First-principles data

Within r2SCAN meta-GGA, Ba2AgSn3 (Fmmm) is found to have a shear modulus G of 25.2 GPa, a Young's modulus of 62.2 GPa, a Poisson's ratio σ of 0.24, a crystallographic density Dx of 5.99 g/cm^3, a bulk modulus of 36.9 GPa and a universal anisotropy index A^U of 0.36.
Within r2SCAN meta-GGA, Mg₅Pd₆Sn (Cmmm, no. 65) is found to have a shear modulus G of 30.1 GPa, a Young's modulus of 82.8 GPa, a Poisson's ratio σ of 0.38, a crystallographic density Dx of 7.57 g/cm^3, a bulk modulus of 110 GPa and a universal anisotropy index A^U of 7.2.